At the LDA level, o-HfO2 (Pca2_1) anion-doped with S on 3.12% of the anion sublattice (zero external stress, Hf32O62S2 periodic cell, one domain, index 1 for the long axis and 3 for the polar axis, pointing along P relative to fluorite) (remark: not checked against measurements) shows an elastic constant C44 of 84 GPa, an elastic constant C55 of 100 GPa and an elastic constant C66 of 140 GPa.
At the PBEsol level, Al,Ti-codoped polar orthorhombic (Pca2_1) Hf0.5Zr0.5O2 with Al on 6.25% and Ti on 3.12% of the cation sites and compensating vacancies on 1.56% of the O sites (fully relaxed, one Zr15Hf14Al2TiO63 special quasirandom structure (SQS), single-domain, x_1 along the long axis and x_3 along P, with P referenced to fluorite) (remark: not checked against measurements) shows an elastic constant C44 of 68 GPa, an elastic constant C55 of 58 GPa and an elastic constant C66 of 98 GPa.
According to PBEsol, Hf0.25Zr0.75O2 (polar orthorhombic Pca2₁) doped with Ga on 12.5% of the cation sublattice and charge-balanced by vacancies on 3.12% of O sites (fully relaxed, one Zr21Hf7Ga4O62 special quasirandom structure (SQS), single-domain, x_1 along the long axis and x_3 along P, with P referenced to fluorite) (remark: not checked against measurements; the polar phase is strongly distorted) has an elastic constant C44 of 62 GPa, an elastic constant C55 of 50 GPa and an elastic constant C66 of 74 GPa.
At the PBEsol level, Y/W co-substituted Pca2₁ Hf0.5Zr0.5O2 (Y on 6.25% of cation sites, W on 3.12% of cation sites) (fully relaxed, one Zr15Hf14Y2WO64 special quasirandom structure (SQS), single-domain, x_1 along the long axis and x_3 along P, with P referenced to fluorite) (remark: not checked against measurements) shows an elastic constant C44 of 83 GPa, an elastic constant C55 of 83 GPa and an elastic constant C66 of 120 GPa.
According to PBEsol, polar Pca2₁ ZrO2 with cation-site Y and anion-site Cl fractions of 3.12% and 1.56% respectively (fully relaxed, one Zr31YO63Cl special quasirandom structure (SQS), single-domain, x_1 along the long axis and x_3 along P, with P referenced to fluorite) (remark: not checked against measurements) has an elastic constant C44 of 79 GPa, an elastic constant C55 of 81 GPa and an elastic constant C66 of 115 GPa.